{"formula": "ilmenite-type lithium tantalate", "case": "neutral interstitial Li, 40-atom supercell", "xc": "PBE", "total magnetic moment per cell [μ_B]": 0.999, "largest single-site spin moment (m_max) [μ_B]": 0.206}